C$_{2}$FNO (space group P$\bar{1}$, no. 2) was studied in rVV10 (remark: doubtful), where its hole conductivity effective mass (directional harmonic mean) equals 7.373 m₀. Gd$_{3}$ScO (space group Pm$\bar{3}$m, no. 221) ((001)-plane biaxial strain: -2.4%) was studied in DFT-PBEsol (remark: not the ground state), where its atomic volume equals 22 Å^3/atom. Within DFT (r2SCAN), ScHfW$_{4}$ (space group F$\bar{4}$3m, no. 216) is found to have a density ρ of 14.56 g/cm3, a mean nearest-neighbour distance of 2.835 Å, an a-axis lattice constant of 7.592 Å and a mean Hf-site bond distance (CN = 16) of 3.183 Å. rock-salt magnesium oxide (ε = +2% along [001], all other strain components zero) was studied in DFT (r2SCAN), where its strain energy equals 3.138 meV per atom and its longitudinal stress in uniaxial tension (+) or compression (−) equals 5.667 GPa.